Simulation summary

A neutral As-site vacancy (V<sub>As</sub>) (next to 3 Al and 1 In) in ordered In<sub>0.5</sub>Al<sub>0.5</sub>P<sub>0.5</sub>As<sub>0.5</sub> in R3m (32-atom simulation cell) was studied in r²SCAN, where its mean outward shift of the defect site's first shell of neighbours equals -0.112 Å and its largest shift of a host atom equals 0.723 Å.
CdS in I-4m2 (under -0.5% of biaxial strain in the (001) plane) was studied in GGA-PBE, where its lattice constant a equals 4.174 Å and its lattice constant c equals 5.974 Å.
Within HSE06, a 2D form of 2H-tungsten ditelluride (number of layers: 3) is found to have a computed smallest direct gap of 1.393 eV.
the (11-20) δ-tungsten mononitride surface (thickness t = 5.7 Å) was studied in GGA-PBE, where its work function equals 4.47 eV. When WN (phase not stated) is measured, the work function is 5 eV (capacitor top electrode material).